Computed values

1. CsCl-type ruthenium aluminide, relaxed using the r2SCAN functional: PBEsol Sharvin conductance per unit area through the (001) plane 1.27 ×10¹⁵ S/m², Sharvin conductance per unit area through the (110) plane 1.37 ×10¹⁵ S/m², Sharvin conductance per unit area through the (111) plane 1.39 ×10¹⁵ S/m²
2. alpha-ThSi2-type lanthanum disilicide (space group I4_1/amd, no. 141): LAK (remark: not checked against measurements) total Fermi surface area, summed over both spins 20.8 Å⁻², Fermi velocity averaged over the Fermi surface 7.69 ×10⁵ m/s, density of states at the Fermi level 0.417 states/(eV atom)
3. amorphous Al2O3 surface at a coverage of 7.2 F atoms per nm², Cl atom (in BCl2; bonded to B; Cl-B 1.84 Å) of reacted BCl3 (split into BCl2 (on O) and Cl (on Al)), surface coverage 0.90 nm⁻²: r2SCAN ΔSCF on r2SCAN+rVV10 geometries (remark: not checked against measurements; one small patch, and a learned potential made the glass; the surface is metastable, as it has a lower form; other products may be lower) Cl 2p3/2 core-level shift with respect to B-bound Cl in gaseous BCl3 -0.84 eV, initial-state contribution to the Cl 2p3/2 core-level shift relative to Cl bonded to B in gas-phase BCl3 0.31 eV, final-state contribution to the Cl 2p3/2 core-level shift relative to Cl bonded to B in gas-phase BCl3 -1.15 eV
4. O diffusion along the coincidence interface of Rh(111) with O-terminated α-quartz SiO2(0001), 13:4 supercell match, relative rotation 13.9°, with the strain (-1.5% and -1.5%) applied to SiO2: RPBE (remark: the same calculation in r2SCAN missed its lab check; an idealized interface) Q ∥ [-101] (incl. any defect formation) 1.86 eV, Q ∥ [1-21] (incl. any defect formation) 1.86 eV, change in diffusion activation energy from bulk to boundary (direction of lowest activation energy) 0.53 eV, minimum Qgb plus segregation energy, relative to lattice diffusion -1.57 eV
5. gaseous SiH2(OSiH3)⁺, singlet, cation of: dihydrido(siloxo)silicon: ωB97X-D3(BJ) Hirshfeld charge at the Si center 0.86 e, net Hirshfeld charge on each monatomic H ligand of the central Si 0.02 e, Hirshfeld charge on the siloxo ligand 0.10 e
6. clean W(110) surface, reaction Al(iBu)3 → C12H26Al* + H* (by C-H scission; Al(iBu)3 = triisobutylaluminium), simulation cell cross-section 1.48 nm²: optB88-vdW//r2SCAN+rVV10 (remark: r2SCAN+rVV10 missed its lab check on barriers) Ea from the adsorbed state 0.45 eV, ETS − E(separated reactants) -2.09 eV
7. Ni2LaSi (space group R-3m, no. 166), relaxed using the r2SCAN functional: PBEsol Fermi velocity averaged over the Fermi surface 5.44 ×10⁵ m/s
8. loss of one I atom from adsorbed RuI2 to the Ru(0001) surface, leaving RuI* and I*: harmonic transition-state theory on rev-vdW-DF2 (remark: this method missed its lab check on barriers) log10(kf/s⁻¹) at 200 °C 11.7, log10(kf/s⁻¹) at 300 °C 11.8, log10(kf/s⁻¹) at 400 °C 11.9
9. α-cristobalite SiO2(101) (4.9 single silanols/nm²), ordered monolayer of the silanetriol C12H25F3O3Si (O-H* + R-Si(OH)3 → O-Si(OH)2R* + H2O, R = 12,12,12-trifluorododecyl), coverage 4.9 molecules nm⁻², 2 per surface cell: optB88-vdW on rev-vdW-DF2 geometries (remark: this kind of calculation missed its lab check; such changes were mostly too negative; the silanes aren't cross-linked) work function change upon coating (vacuum level shift, no band bending) 2.10 eV
10. Ag-doped Σ27(115)[1-10] STGB in fcc Cu, 1 solute atom per 1.00 nm²: r2SCAN (remark: only its sign was checked against measurements) solute-induced change in the work of separation per solute atom in the Rice-Wang model, lowest-energy site on either fracture surface (negative = embrittling) -0.31 eV, work of separation with solute minus that without, per area (solute at the most stable site of either fracture surface) -0.05 J/m²
11. the gas-phase dissociation Ir(EtCp)(cod)⁻ → Ir(EtCp)⁻ + cod, cod: 1,5-cyclooctadiene: ωB97M-V//ωB97X-D3(BJ) (remark: not checked against measurements; the ion is at best metastable) ΔE of dissociation at 0 K 3.34 eV
12. Si(001)-(2×1):H surface with SB steps of the rebonded type, bare only at the reaction site, reaction GeCl4(g) → GeCl3* + Cl* (dissociative adsorption) at two neighbouring rebonded atoms at a step's foot (bare Si and bare Si), periodic surface cell, 4.73 nm²: transition-state theory on r2SCAN+rVV10 (remark: this method missed its lab check on barriers; a lower path may exist) log10(k/s⁻¹) from the adsorbed state at 800 °C 11.8, log10(k/s⁻¹) from the adsorbed state at 1000 °C 11.9
13. near-interface regular oxygen atom, a-Al2O3 on a-InGaZn4O7, 2.2 Å into the amorphous InGaZn4O7 from interface 1, total charge +1, reaction: O-H → H on another O, sought towards the channel's middle: r2SCAN + harmonic transition-state theory (remark: one path at one site in one model; only H's modes are counted; no tunnelling; not checked against measurements) factor by which the reverse reaction is faster with hydrogen than with deuterium at 125 °C 3.9, factor by which the reverse reaction is faster with hydrogen than with deuterium at 400 °C 2.4
14. two-atom system of uncharged Kr and Te in free space, lowest state found, V(r)/(Z_1Z_2e²/4πε_0r): scalar-relativistic r2SCAN (remark: not checked against measurements) interatomic screening function at 2.2 Å separation 0.000223, interatomic screening function at 2.4 Å separation 0.000143, interatomic screening function at 2.6 Å separation 0.000117, interatomic screening function at 2.8 Å separation 6.54e-05, interatomic screening function at 3 Å separation 3.4e-05, interatomic screening function at 3.25 Å separation 1.32e-05
15. cleavage of the silicon–chlorine bond by aqueous F⁻ on a halogen-etched silicon surface modeled as a Si(SiH3)3–Cl cluster, 1 M etchant, 6 more waters treated explicitly, associative channel: LC-ωPBE-D3(BJ)/SMD//B3LYP-D4 (remark: this method missed its lab check; the change with temperature is unreliable; rough, as its top isn't a saddle) log10 of the reaction rate per bond in 1/s from the Eyring equation at 80 °C with 1 M etchant 5.3
16. Ir (iridium) (space group Fm-3m, no. 225), (1 1 2) face, vicinal to (111), no surface reconstruction: RPBE on rescaled PBEsol geometries (remark: not checked against measurements) surface energy 2.48 J/m²